With r2SCAN meta-GGA, we obtain for InTi3N2 (P63/mmc, No. 194) a net magnetization of 0.0 μB per atom. Calculations on Ga2Al3SeI9 (P1, No. 1) with r2SCAN meta-GGA yield a net magnetization of 0.0 μB per atom. Calculations on Cs2PdC2 (P-3m1, No. 164) with r2SCAN+rVV10 yield a net magnetization of 0.0 μB per atom. Calculations on CaTeO4 (Pbcn, No. 60) with r2SCAN meta-GGA yield a net magnetization of 0.0 μB per atom. With HSE06 hybrid DFT, we obtain for Sr5Ge2N6 (C2/c, No. 15) a net magnetization of 0.0 μB per atom. With r2SCAN meta-GGA, we obtain for PtAuGa4 (P4/mmm, No. 123) a net magnetization of 0.0 μB per atom. With r2SCAN+rVV10, we obtain for MgGeN2 (I-42d) a net magnetization of 0.0 μB per atom. Calculations on Zr6N5 (R-3m, No. 166) with r2SCAN meta-GGA yield a net magnetization of 0.0 μB per atom. With HSEsol, we obtain for Li2Ti3Pt2AuIn3 (I-4m2, No. 119) a net magnetization of 0.0 μB per atom. Calculations on SbNOF8 (P1, No. 1) with r2SCAN meta-GGA yield a net magnetization of 0.0 μB per atom. Calculations on NbRuSi (P-62m, No. 189) with r2SCAN meta-GGA yield a net magnetization of 0.0 μB per atom. Calculations on FeTe (I-4m2) with r2SCAN+rVV10 (remark: the magnetic order is undecided) yield a net magnetization of 0.0 μB per atom. With r2SCAN+rVV10, we obtain for Ag2MgSnTe4 (I-4) a net magnetization of 0.0 μB per atom. With r2SCAN meta-GGA, we obtain for CuAuWTe4 (P21/m, No. 11) a net magnetization of 0.0 μB per atom. With r2SCAN meta-GGA, we obtain for CuGe2P3 (Imm2, No. 44) a net magnetization of 0.0 μB per atom. Calculations on MgBeTi2V2O8 (Cmc21, No. 36) with r2SCAN+U yield a net magnetization of 0.0 μB per atom.